Calculated properties

With r2SCAN with spin–orbit coupling, we obtain for Al8 Fe4 Hf1 (I4/mmm) an orbital moments (spins along c, Hf) of -0.024 μB, an orbital moments (spins along c, Fe) of 0.050 μB, an orbital moments (spins along a, Hf) of -0.034 μB and an orbital moments (spins along a, Fe) of 0.049 μB.
With r2SCAN+U shifted to the HSE06 gap, we obtain for Cr1 O6 V2 (P-1) a birefringence at 589 nm of 0.196.
With r²SCAN, we obtain for CaCuPtO4 (C2/c) a mean electron effective mass of 6.00 electron masses.
With r²SCAN, we obtain for Ag1 Cu6 Pt1 (P4/mmm) a field gradient Vzz (Pt) of -0.69 ×10²¹ V/m² and a field gradient's asymmetry (Pt) of 0.00.
Calculations on the 197Au Mössbauer effect in Au2 In3 Pt1 Sc2 Y1 (Amm2) with r²SCAN yield a quadrupole splitting (Au) of 2.88 mm/s, a field gradient Vzz (Au) of 27.1 ×10²¹ V/m² and a field gradient's asymmetry (Au) of 0.15.
Calculations on a BiClTe/WSi2N4 heterobilayer with HSE06 with a spin-orbit shift yield a computed lower sheet's gap of 2.730 eV and a computed upper sheet's gap of 1.337 eV.
Calculations on VFe3As4 (Pm) with r2SCAN with spin–orbit coupling yield an orbital moments (spins along b, V) of -0.002 μB and an orbital moments (spins along [1 0 0.80], V) of -0.007 μB.
With r2SCAN+rVV10, we obtain for Br6 Hg1 K2 Zn2 (P-1) a quadrupole coupling size (Hg) of 69.0 MHz and a highest NQR line (Hg) of 38.1 MHz.
Calculations on Au6 Hf2 Ru1 (C2/m) with r²SCAN yield a field gradient Vzz (Hf) of 3.42 ×10²¹ V/m², a quadrupole coupling size (Hf) of 279 MHz and a highest NQR line (Hf) of 54.5 MHz.
With r²SCAN, we obtain for Ca2AuP (P21/m) a field gradient Vzz (Au) of 31.9 ×10²¹ V/m², a field gradient's asymmetry (Au) of 0.44, a quadrupole coupling size (Au) of 422 MHz and a highest NQR line (Au) of 218 MHz.
Calculations on Rh1 Sc1 Si2 (Pnma) with HSE06 with spin–orbit coupling yield a undoped Seebeck coefficient with scattering by density of states (300 K) of -4 μV/K and a undoped Seebeck coefficient with scattering by density of states (600 K) of 4 μV/K.
Calculations on Cl incorporated on the O sublattice in sanmartinite (ZnWO4) (4g (0.24, 0.12, 0.6), in the defect's most favourable growth limit) with r2SCAN with HSE06 band edges yield a formation energy with Fermi level at valence band top (charge +1) of -1.35 eV.
With r2SCAN with spin–orbit coupling, we obtain for p-type conduction in Ni1 Se7 Ta2 (C2/m) (remark: The undoped crystal's own electrons and holes change the coefficient by 10 μV/K or more up to 10²⁰ per cm³ at 300 K, up to 10²¹ at 600 K and up to 10²¹ at 900 K, and the second set's often at heavier doping and lower temperature too. Those values, of which some even have their sign reversed, hang on the overlap, and on giving electrons and holes the same relaxation time. r2SCAN can close a real gap. HSE06 gives these bands no gap) a highest power factor over relaxation time (300 K) of 1.8 ×10¹⁰ W/(m K² s).
With r²SCAN, we obtain for Cu1 Pt9 Ta2 (P4/mmm) a field gradient Vzz (Ta) of -1.19 ×10²¹ V/m², a quadrupole coupling size (Ta) of 90.8 MHz and a highest NQR line (Ta) of 19.5 MHz.
Calculations on F5 Hg1 K1 Rb2 (Immm) with r²SCAN yield a field gradient Vzz (Hg) of 2.50 ×10²¹ V/m², a field gradient's asymmetry (Hg) of 0.75, a quadrupole coupling size (Hg) of 23.4 MHz and a highest NQR line (Hg) of 12.7 MHz.
Calculations on Ag1 In1 La3 (Cmcm) with r²SCAN yield a field gradient Vzz (Ag) of -2.96 ×10²¹ V/m², a field gradient's asymmetry (Ag) of 0.46, a field gradient Vzz (In) of -0.67 ×10²¹ V/m², a field gradient's asymmetry (In) of 0.92, a quadrupole coupling size (In) of 12.6 MHz and a highest NQR line (In) of 1.94 MHz.